With r2SCAN+U, we obtain for AlRhTiO5 (P2/c) (no spin) an atomic volume of 10 Å^3/atom. Calculations on Mn3Al2Si3O12 (Ia-3d) with r2SCAN+U yield a K_0 of 179 GPa. Experimentally, it has a bulk modulus of 170 GPa (spessartine, powder, 298 K, Birch fit with B' fixed at 5, high-pressure X-ray diffraction). Calculations on L11 PtAg (R-3m) with r2SCAN yield a heat of formation of -0.1 eV per atom. With r2SCAN+rVV10, we obtain for RuPd3P5 (Cc) a crystal density of 6.82 g/cm3, an E_compound − E_competing phases of 76 meV/atom, a cohesive energy (E_coh) of 4.69 eV per atom and a D(E_F) of 0.20 per eV per atom.